DFT results

Q: What does optB88-vdW//rev-vdW-DF2 give for an adlayer of NO on Si-terminated NbSi2(10-12) (1.53 nm² cell) (remark: not checked against measurements; the surface itself rearranges)?
A: The integral adsorption energy per adsorbate at 3.9 nm⁻² (negative if bound) is -2.62 eV and the integral adsorption energy per adsorbate at 5.2 nm⁻² (negative if bound) is -2.60 eV.

Task: estimate the RPBE//rev-vdW-DF2 result for an adlayer of dmbd on Al-terminated RuAl(100) (1.61 nm² cell, dmbd: 2,3-dimethylbutadiene) (remark: not checked against measurements).
Answer: integral adsorption energy per adsorbate at 0.6 nm⁻² (negative if bound) -0.88 eV, integral adsorption energy per adsorbate at 1.2 nm⁻² (negative if bound) -0.86 eV, integral adsorption energy per adsorbate at 1.9 nm⁻² (negative if bound) -0.66 eV and integral adsorption energy per adsorbate at 2.5 nm⁻² (negative if bound) -0.39 eV

Task: estimate the rev-vdW-DF2 result for Rh(211) slab with a C₂H₄ adsorbate layer (supercell area of 1.07 nm²).
Answer: integral adsorption energy per adsorbate at 6.6 nm⁻² (negative if bound) -1.06 eV

Task: estimate the rev-vdW-DF2 result for an adlayer of C2H4 on Ir(111) (1.03 nm² cell) (remark: at best metastable in rev-vdW-DF2; a forced packing, past saturation).
Answer: integral adsorption energy per adsorbate at 8.7 nm⁻² (negative if bound) 0.50 eV

Q: What does r2SCAN+rVV10//rev-vdW-DF2 give for Mo(111) slab with an AlCl adsorbate layer (supercell area of 1.2 nm²) (remark: not checked against measurements; at best metastable in rev-vdW-DF2)?
A: The integral adsorption energy per adsorbate at 0.8 nm⁻² (negative if bound) is -4.14 eV.

Q: What does rev-vdW-DF2 give for the Ru(0001) surface with adsorbed 1,3-cyclohexadiene (1.59 nm² cell, chd: 1,3-cyclohexadiene) (remark: not checked against measurements; at best metastable in rev-vdW-DF2; a forced packing, past saturation)?
A: The integral adsorption energy per adsorbate at 5.0 nm⁻² (negative if bound) is -0.45 eV.

Q: What does optB88-vdW//rev-vdW-DF2 give for an adlayer of CO on Si-terminated hexagonal MoSi2(10-11) (1.07 nm² cell) (remark: not checked against measurements)?
A: The integral adsorption energy per adsorbate at 0.9 nm⁻² (negative if bound) is -1.34 eV, the integral adsorption energy per adsorbate at 3.7 nm⁻² (negative if bound) is -1.09 eV, the integral adsorption energy per adsorbate at 5.6 nm⁻² (negative if bound) is -0.96 eV, the integral adsorption energy per adsorbate at 7.5 nm⁻² (negative if bound) is -0.85 eV and the integral adsorption energy per adsorbate at 9.4 nm⁻² (negative if bound) is -0.75 eV.

Task: estimate the rev-vdW-DF2 result for NO(ads) on RhAl(110), mixed Al–Rh termination (supercell area of 1.01 nm²) (remark: not checked against measurements; at best metastable in rev-vdW-DF2; lies above a mixture of thinner and denser layers in rev-vdW-DF2).
Answer: integral adsorption energy per adsorbate at 12.9 nm⁻² (negative if bound) -1.33 eV